{"formula": "one B atom replacing one Si atom 3.0 Å under the Si-terminated (111) face of NiSi2", "xc": "r2SCAN+rVV10 on rescaled rev-vdW-DF2 geometries", "remark": "the same calculation in rev-vdW-DF2 missed its lab check on pure metals", "substitution energy E_sub with BH3 gas minus 3/2 H2 as the B reservoir and solid Si as the Si reservoir [eV]": 0.51, "energy of the impurity at this site relative to the same kind of site 4.6 Å deep (negative means more stable here) [eV]": 0.05}
{"formula": "gaseous BiH3", "case": "name: bismuth trihydride", "xc": "CCSD(T)//ωB97X-D3(BJ)", "remark": "not checked against measurements; the ion is at best metastable", "EA_ad [eV]": -0.36, "first VDE of the corresponding monoanion [eV]": 0.58}
{"formula": "the reaction Ti(N(CH3)2)3Cp(g) + 3 Al(CH3)3(g) → Al3Ti(s) + 3 CH3NCH2(g) + 7 C2H4(g) + 7/2 H2(g)", "xc": "CCSD(T) with measured sublimation enthalpies and rev-vdW-DF2's formation energy of the solid", "change in enthalpy on reaction, ΔH, at 298 K [eV]": 8.09}
{"formula": "Ge(100)(2×1) with two H atoms per dimer (one on each Ge)", "case": "etch step F2(g) → F (on a further Ge) + F (on the site's own Ge), with none of the surface's bonds parted (the first reaction of F2 near the Ge-Ge back bond of (*Ge)2GeF2; once the site has reacted with 1 HF), 1.28 nm² supercell", "xc": "r2SCAN+rVV10", "remark": "not checked against measurements", "product energy relative to the separated reactants [eV]": -4.46}
{"formula": "coherent, periodic (111) multilayer of perovskite-phase SrTiO3 and SrSnO3", "case": "space group P21/c, 1 then 1 cation planes repeated, stress-free, pseudocubic axes c ≥ b ≥ a", "xc": "r2SCAN+rVV10", "remark": "not checked against measurements", "lattice parameter along the a axis [angstrom]": 3.958, "unit-cell edge length b [angstrom]": 3.972, "c lattice parameter [angstrom]": 3.972, "volume per f.u. [Å3]": 62.44, "avg. ∠M–X–M (X = anion linking MX₆ octahedra) [°]": 164.9, "largest departure of a unit-cell angle from 90° [°]": 0.2}
{"formula": "crystalline InP (F-43m) containing 6.25 Te_P impurities per hundred P sites (1.2×10²¹ cm⁻³)", "case": "ordered doping with neutral centers, lattice parameters constrained to undoped r2SCAN+rVV10 values, excluding spin-orbit coupling", "xc": "TASK on r2SCAN geometries", "remark": "the same calculation in HSE06 missed its lab check; the sampled k-points may miss some valleys", "Fermi energy measured from the top of the valence band [eV]": 2.651, "optical band gap widening [eV]": 0.951, "electron Drude effective mass [m_0]": 0.304, "bare plasma energy [eV]": 2.36}
{"formula": "amorphous In-Ga-Zn-O (In:Ga:Zn = 2:3:1)", "case": "O atom (bonded to 3 Ga at 1.83 to 1.87 Å), quenched sample no. 2, free of defects", "xc": "r²SCAN", "remark": "such values missed their lab check; a learned potential made the glass", "C_Q (e²qQ/h) of ¹⁷O [MHz]": 6.42, "asymmetry parameter η of the electric field gradient tensor": 0.36}
{"formula": "Si-terminated fluorite NiSi2(111) under a thin melt-quenched Al2O3 layer", "case": "coverage 50 atoms/nm², average of 2 configurations, as-cut spacing of 0.78 Å between the top substrate layer and the next (Ni) layer, 151 Å² surface cell", "xc": "LAK + Boltzmann transport", "remark": "the same calculation in r2SCAN missed its lab check on pure metals; a learned potential made the layer", "drift-momentum loss fraction 1 − p on electron scattering (specular = 0)": 0.678, "(ρ − ρ_bulk)·d per surface of a thick film [μΩ cm nm]": 21.25}
{"formula": "Si(100)-(2×1):NH2,H (one pair per dimer, NH2 confined to one side of the dimer row)", "case": "reaction BuSH → SBu* + H* (by S-H scission, opening one of the surface's Si-Si bonds; BuSH = butanethiol), 1.18 nm² surface unit cell", "xc": "r2SCAN+rVV10", "d_TS(H–Si) of the bond formed in the reaction [angstrom]": 2.18, "d_TS(S–Si) of the bond formed in the reaction [angstrom]": 2.42, "d_TS(S–H) of the bond cleaved in the reaction [angstrom]": 1.40, "interatomic Si–Si distance at the TS for a bond that breaks [angstrom]": 3.21, "lower bound on the magnitude of the imaginary vibrational frequency at the transition state [1/cm]": 452}
{"formula": "NH3 on the clean bixbyite In2O3(111) surface", "case": "non-dissociative adsorption, θ = 0.56 nm⁻²", "xc": "r2SCAN+rVV10", "distortion energy of the surface on adsorption [eV]": 0.10, "adsorbate distortion energy [eV]": 0.01, "interaction energy of the deformed adsorbate and surface [eV]": -1.21, "dispersion component of the adsorption energy from the nonlocal correlation functional [eV]": -0.13, "adsorption-induced change in zero-point energy [eV]": 0.10, "highest harmonic wavenumber of the adsorbate [1/cm]": 3585}
{"formula": "gaseous Mo(CO)4(CNMe)⁻", "case": "doublet, anion of: tetracarbonyl(methyl isocyanide)molybdenum", "xc": "ωB97X-D3(BJ)", "minimum Mo–C distance between central atom and ligand [angstrom]": 1.932, "center-to-ligand d_max(Mo–C) [angstrom]": 2.050, "minimum bond angle θ(C–Mo–C) [°]": 89, "maximum C–Mo–C valence angle [°]": 175}
{"formula": "an As dangling bond (backed by one As, one Ga and one In) near the interface of Al2O3 on As-terminated In0.5Ga0.5As(001)", "case": "1.4 Å into the In0.5Ga0.5As from interface 2, the lower As-terminated (001) face of In0.5Ga0.5As against Al2O3, total charge 0, reaction: As• + H2 → As-H + H", "xc": "r2SCAN+rVV10", "remark": "one path at one site in one model; the released atom ends up bonded, not free; the end was held apart, and is no minimum; not checked against measurements", "relative energy of the final state (zero: separated neutral dangling bond and H2 gas molecule) [eV]": 0.40}
{"formula": "gas-phase ion-pair formation e⁻ + Ru(CO)2(CNMe) → Ru(CO)2⁺ + CNMe⁻ (as loosely held pieces) + e⁻", "case": "CNMe: methyl isocyanide", "xc": "B2GP-PLYP-D3(BJ)//ωB97X-D3(BJ)", "remark": "not checked against measurements", "thermochemical threshold at 0 K [eV]": 10.01}
{"formula": "WOCl4 adsorbate on a distorted, bare cubic TaN(100) slab", "case": "non-dissociative adsorption, θ = 0.65 nm⁻²", "xc": "rev-vdW-DF2", "remark": "partly dissociated, with a bond stretched by over 18%; distant slab atoms move, so it may depend on the cell's size; the thin slab distorts; the surface is metastable, as it has a lower form", "closest bonding distance of adsorbate W to surface Ta [angstrom]": 2.77}
{"formula": "beta-Si3N4", "case": "S_i migration, path: the lowest for long-range travel along one line, charge -2", "xc": "GGA-PBEsol", "remark": "not checked against measurements", "diffusion barrier [eV]": 0.10}
{"formula": "w-AlN", "case": "N_i-H_i, charge state 0, C1 symmetry", "xc": "r²SCAN", "bond length r(H–N) in the defect centre [angstrom]": 1.023, "H···N distance from the defect H atom to the nearest acceptor it points toward [angstrom]": 2.136, "total magnetic moment (spin contribution) [Bohr magnetons]": 0}
{"formula": "amorphous form of InGaZnO4", "case": "O atom (bonded to 2 In and 2 Zn; to 2 In and 1 Zn without the defect; 3.18 Å from the defect) at interstitial H (charge +1; as a hydroxyl; nearest metals Zn at 2.3 Å, Zn at 2.3 Å, Zn at 2.5 Å, In at 2.6 Å and Ga at 2.9 Å)", "xc": "r²SCAN", "remark": "not checked against measurements; a learned potential made the glass; without the cell's charged background, about 0.2 eV higher per unit of positive charge; with the core hole its sign may differ", "initial-state O 1s binding energy relative to the average for oxygen in the defect-free film [eV]": -0.22, "change in the atom's initial-state O 1s binding energy on introducing the defect [eV]": 0.11}
{"formula": "cyclo[C(CH2CH3)CH2CH2CHCHCH]* + * → cyclo[C(CH2CH3)CH2CHCHCHCH]* + H* over Ru(10-15)", "xc": "optB88-vdW//rev-vdW-DF2", "remark": "the same calculation in rev-vdW-DF2 missed its lab check", "activation energy from the adsorbed reactant [eV]": 0.32, "E_TS relative to the gas-phase reactant [eV]": -2.77}
{"formula": "fluorosilicate glass (SiOF) with 7% F (modelled as Si36F8O68)", "case": "reaction Si-O + H2 → Si-H + H-O of one molecule with one Si-O bond, at one 1.62 Å bond picked as typical, with the attacked Si bonded to 4 O, and the leaving O to 2 Si at an angle of 142° to the bond", "xc": "r2SCAN+rVV10", "remark": "barely checked against measurements; the glass is a bond-switching model; probably about 0.2 eV too low, to judge by coupled cluster on molecules", "barrier height ΔE‡ relative to the infinitely separated molecule and glass [eV]": 2.61, "activation energy relative to the molecule's lowest-energy state next to the bond [eV]": 2.74}
{"formula": "bixbyite Y2O3", "case": "Si_Y defect, defect charge +1, Y site with CN = 6, host d(Y–O) = 2.25–2.33 Å", "xc": "r²SCAN", "O Bader charge (mean of 4 atoms, 1.7 Å from defect centre) [e]": -1.59, "O Bader charge (mean of 2 atoms, 3.0 Å from defect centre) [e]": -1.42, "Bader charge on a single Y atom at 3.5 Å from the defect centre [e]": 2.20, "Bader charge on a single Y atom at 3.6 Å from the defect centre [e]": 2.20, "Y Bader charge (mean of 6 atoms, 3.7 Å from defect centre) [e]": 2.21, "Y Bader charge (mean of 2 atoms, 3.8 Å from defect centre) [e]": 2.21}
{"formula": "neutral loss of C2H4 on electron ionization of gaseous AlBr3(C2H4) (products: AlBr3⁺ + C2H4 + 2 e⁻)", "xc": "ωB97M-V//ωB97X-D3(BJ)", "remark": "not checked against measurements", "thermochemical threshold at 0 K [eV]": 10.97}
{"formula": "amorphous SiO2 surface at a coverage of 4.1 OH per nm²", "case": "surface O atom (bonded to Si, and to Si of the adsorbate; 0.4 Å below the adsorbate-free surface's top heavy atom) beside the adsorbed product of the step O-H* + Si(nPr)Cl3 → O-Si(nPr)Cl2* + HCl, adsorbate coverage of 0.69 per nm²", "xc": "HSE06 ΔSCF on r2SCAN+rVV10 geometries", "remark": "its lab check passed, but had no case like this; one small patch, and a learned potential made the glass; the surface is metastable, as it has a lower form; the product may have lower forms", "E_B(O 1s) (adsorbate-free surface E_vac = 0, calibrated to one experimental line) [eV]": 538.17, "O 1s CLS relative to the substrate component [eV]": 0.00}
{"formula": "reaction Mo((CH3)3CN)2(N(CH3)2)2* → Mo((CH3)3CN)(N(CH3)2)2* + (CH3)3CN* on Mo(110) precovered with 24.0 B per nm²", "case": "1.75 nm² surface supercell", "xc": "optB88-vdW//rev-vdW-DF2", "remark": "the same calculation in rev-vdW-DF2 missed its lab check on clean surfaces' barriers; the saddle has no imaginary mode on a rigid slab; the surface itself rearranges; the search may have missed a lower arrangement of the layer; DFT didn't follow the whole path", "E_TS relative to the gas-phase reactant [eV]": -3.02, "change in apparent activation energy relative to the clean surface, both measured from the gas phase [eV]": 1.22}
{"formula": "gas-phase abstraction pathway from GeH4 + CH3 to GeH3 + CH4", "xc": "PBE0-D3(BJ)//ωB97X-D3(BJ)", "remark": "the same calculation in ωB97M-V missed its lab check on activation energies", "doublet TS enthalpy relative to isolated reactants (T = 298 K) [kJ mol⁻¹]": 7.6}
{"formula": "monoclinic HfO2", "sg": "P21/c", "case": "Si on Hf's site next to Sn on Hf's site, charge -2, atom: Si with 4 O at 1.63 to 1.71 Å, part of the defect", "xc": "r²SCAN", "ground-state Bader charge of Si [e]": 3.16}
{"formula": "amorphous Al2O3 with 7.2 OH per nm²", "case": "reaction SiH3Me → SiH2Me* + H* (SiH3Me = methylsilane), 1.11 nm² cell", "xc": "optB88-vdW//r2SCAN+rVV10", "remark": "r2SCAN+rVV10 missed its lab check on barriers; one patch of a glass that a learned potential made; the slab has a lower form", "energy of the transition state with respect to the separated reactants [eV]": 0.47}
{"formula": "Hf2S", "sg": "P6_3/mmc", "case": "r²SCAN geometry", "xc": "r2SCAN + Boltzmann transport with a constant mean free path", "remark": "not checked against measurements", "orbital magnetoresistance with the field perpendicular to the current (three-axis average, field × mean free path = 100 T nm) [%]": 0.46, "orbital magnetoresistance with the field perpendicular to the current (three-axis average, field × mean free path = 1000 T nm) [%]": 22, "longitudinal orbital MR (three-axis average, field × mean free path = 100 T nm) [%]": 0.094, "longitudinal orbital MR (three-axis average, field × mean free path = 1000 T nm) [%]": 3.9}
{"formula": "Mo3Al", "sg": "Pm-3n", "case": "Cl trapped at a vacancy of Al, relative to the defect-free crystal, Cl adjacent to 11 Mo, HCl as Cl source and H2 as by-product, pure Al as reservoir for the removed Al", "xc": "r2SCAN+rVV10 on rescaled r2SCAN geometries", "remark": "not checked against measurements", "heat of solution without zero-point correction [eV]": 5.36, "heat of solution with the ZPE correction calculated in r2SCAN [eV]": 5.34}
{"formula": "loss of one H atom from adsorbed CH3CH2CH2C to the surface, forming CH3CH2CHC* and H*, on Si-terminated TiSi2 (C54) (111)", "xc": "harmonic transition-state theory on optB88-vdW//rev-vdW-DF2", "remark": "the same calculation in rev-vdW-DF2 missed its lab check on barriers", "base-10 logarithm of the forward reaction rate constant in s⁻¹ at 200 °C": 6.8, "base-10 logarithm of the forward reaction rate constant in s⁻¹ at 300 °C": 7.9, "base-10 logarithm of the forward reaction rate constant in s⁻¹ at 400 °C": 8.6, "log10 of the reverse reaction rate per site in s⁻¹ at unit coverages and 300 °C": 8.0}
{"formula": "amorphous In-Zn oxide (In:Zn = 1:3)", "case": "In atom (neighbours O at 2.11, 2.14, 2.15, 2.19 and 2.23 Å; nearest metal Zn at 3.05 Å; 1.65 Å from the defect) at an O vacancy (charge +2; the missing O was bonded to 2 In and 2 Zn; nearest metals In at 1.6 Å, Zn at 2.8 Å, In at 2.8 Å, Zn at 3.2 Å and Zn at 3.2 Å)", "xc": "r2SCAN ΔSCF", "remark": "not checked against measurements; a learned potential made the glass; includes a lasting rearrangement of the glass; without the cell's charged background, about 0.2 eV higher per unit of positive charge", "In 3d core-level binding energy shift relative to the In average in the defect-free film [eV]": 0.57}
{"formula": "substitutional copper on an tungsten site in a-WSi2", "case": "averaged over the different sites", "xc": "r²SCAN", "remark": "not checked against measurements; a learned potential made the glass; some hops differ from the host atom's; sites were chosen for an easy hop of the host's atom", "E_bind to an adjacent W vacancy (> 0 for attraction) [eV]": 0.34, "Q − Q_self for the vacancy hop, with W as the self-diffusing atom (barrier difference less binding) [eV]": -1.72}
{"formula": "aqueous H2O2 oxidation of the Si–H bond in the SiGeSn model cluster Si(SiH3)(SnH3)(OH)–H", "case": "etchant conc. 1 M, single-step oxidation, 3 added explicit H₂O", "xc": "LC-ωPBE-D3(BJ)/SMD//B3LYP-D4", "remark": "this method missed its lab check; B3LYP-D4 and ωB97M-V disagree, so the saddle may be misplaced; a lower path may exist", "Δ‡G at 25 °C (greatest increase from the reactants or any preceding local minimum) [kJ mol⁻¹]": 184.4, "decadic logarithm of the Eyring–Polanyi rate per bond in s⁻¹ at 25 °C with etchant at 1 mol dm⁻³": -19.5}